{"formula": "NbS2", "case": "neutral point defect S_Nb in a sheet, 36-atom cell", "xc": "DFT (r2SCAN)", "workfunction [eV]": 6.1}
{"formula": "γ-TiAl", "case": "(1 1 0)-oriented surface, 12.0 Å film", "xc": "DFT (PBEsol)", "workfunction [eV]": 4.1}
{"formula": "ordered Ta0.5Nb0.5", "sg": "Cmmm", "case": "(0 1 0)-oriented surface, 9.3 Å film", "xc": "DFT (PBEsol)", "workfunction [eV]": 4.8}
{"formula": "Mn", "sg": "Fm-3m", "case": "(111) surface, 6.1 Å film", "xc": "RPBE", "remark": "doubtful", "workfunction [eV]": 4.8, "experiment": "Mn (I-43m): work function 4 eV (value at 0 K)"}
{"formula": "TaW2", "case": "thin (001)-oriented layer, about 14 Å thick ({110} on the underlying cubic axes), with Nb for the outermost W", "xc": "AM05", "workfunction [eV]": 4.2}
{"formula": "AuGa2", "case": "thin (111)-oriented layer, about 7 Å thick, with Al for the outermost Ga", "xc": "DFT (PBE)", "workfunction [eV]": 4.2}
{"formula": "ReRu", "sg": "R-3m", "case": "(11-20)-oriented surface, 5.4 Å film", "xc": "DFT (PBEsol)", "workfunction [eV]": 4.6}
{"formula": "Pt2Si3", "sg": "P6_3/mmc", "case": "(0001)-oriented surface, 18.0 Å film", "xc": "DFT (PBE)", "workfunction [eV]": 4.3}